First-principles data

- Ta₃TiC₄ in P4/mmm: PET-OMAD-S (machine-learned potential) K_0 295 GPa
- InGaAlP3 in P3m1, +2.4% uniaxial strain along [0001]: DFT (PBEsol) mean transverse normal strain -0.506 %